DFT results

Formula	Space group	Case	Theory	Remark	Result
freestanding (011)-oriented Hf0.5Zr0.5O2 thin film 6 cation layers thick, cut from the ferroelectric orthorhombic Pca2_1 phase	-	polar axis along c, alternating Hf and Zr planes, 1 OH⁻ adsorbed on the positive surface and 1 H⁺ on the negative surface per 37 Å² cell	LDA on r2SCAN+rVV10 geometries	not checked against measurements; sensitive to the arrangement of H	vacuum level difference between the polar faces (positive minus negative) 0.93 eV
gaseous TaH4	-	name: tantalum tetrahydride	B2GP-PLYP-D3(BJ)//ωB97X-D3(BJ)	not checked against measurements	ionisation energy (vertical) 7.85 eV; AIE 7.83 eV; EA_v 1.05 eV; EA (adiabatic) 1.18 eV; vertical photodetachment energy of the anion 1.32 eV
monoclinic ordered In0.125Al0.875N	Cm, #8	Na_{i}, ordered alloy, at μ_Na = -0.84 eV with the elemental reference set to zero	r2SCAN with HSE06 band edges	a lower state may be missing; not checked against measurements	formation energy (charge +1, Fermi level at VBM) 1.93 eV; formation energy (charge -1, Fermi level at VBM) 11.70 eV; midgap formation energy 4.19 eV
Al(CH3) overlayer on Ni(111)	-	0.85 nm² of surface per periodic cell	RPBE//rev-vdW-DF2	not checked against measurements; at best metastable in rev-vdW-DF2; lies above a mixture of thinner and denser layers in rev-vdW-DF2	integral formation energy per adsorbate at 11.8 nm⁻², Al(s)/CH4(g)/H2(g) references 0.71 eV